| formula | symmetry | observed | functional | remark | bulk elastic modulus [GPa] |
|---|---|---|---|---|---|
| Ga2GeS | #122 | - | PBEsol | - | 62 |
| Rb5HBr3F | #8 | - | SevenNet-l3i5 (machine-learned potential) | - | 13 |
| ZrV2N | P4/nmm | - | SevenNet-l3i5 (machine-learned potential) | - | 179 |
| BiInSe2 | R-3m | - | PET-OMAD-S (machine-learned potential) | - | 42 |
| SrAu2GaSn | Imm2 | - | PET-MAD-S 1.6 (machine-learned potential) | - | 65 |
| Al4P2AsSb | P-42m | - | GFN1-xTB (tight binding) | - | 58 |
| NiFeAs | #189 | - | PBEsol | not the ground state | 189 |
| Pd4InCa3 | #229 | - | LDA | - | 89 |
| IrV2Ti | #216 | - | SevenNet-0 (machine-learned potential) | - | 213 |
| PtZnSrO4 | #10 | - | MACE-MPA-0 (machine-learned potential) | - | 101 |
| CuZnSrGe2 | #119 | - | PBEsol | - | 74 |
| MgCd4Se5 | I-4m2 | - | BEEF-vdW | - | 42 |
| In2MgBaGe | #44 | - | PBEsol | - | 43 |
| CuPt2Co | #47 | - | r²SCAN | - | 217 |
| Ti3WAl4 | C2 | - | MACE-MPA-0 (machine-learned potential) | - | 144 |
| Sc2Se3 | #12 | - | PET-OMat-S (machine-learned potential) | - | 49 |
| HfSe2BrCl | #1 | - | rVV10 | - | 26 |
| Cu2Ta3 | #139 | - | HSE06 | - | 188 |
| Co2CaSi2N | #139 | - | HSE06 | - | 157 |
| Pb3HgSe4 | P4/mmm | - | PBEsol | - | 55 |
| In4Sr2BaO9 | #155 | - | PBEsol | - | 122 |
| Au3Na2KP2 | #166 | - | PBEsol | - | 36 |
| rocksalt PbSe | #225 | bulk modulus 47.7 GPa (cubic, from elastic constants) | PET-OMAD-S (machine-learned potential) | - | 48 |
| Ag2YLa | #38 | - | PBEsol | - | 60 |
| AlPdTi | #194 | - | PBEsol | - | 151 |
| KAgAlF6 | C2 | - | PBEsol | - | 32 |
| Zn4BaGe2Si | #123 | - | PBEsol | - | 68 |
| Mo4TiTa | #164 | - | PBEsol | - | 236 |
| VLiS3 | #8 | - | PBEsol | - | 20 |
| InAuNi2 | #123 | - | HSE06 | - | 157 |
| SnCoSi | #216 | - | PBEsol | - | 133 |
| Cs2SrI3Cl | Immm | - | PET-MAD-S 1.6 (machine-learned potential) | - | 12 |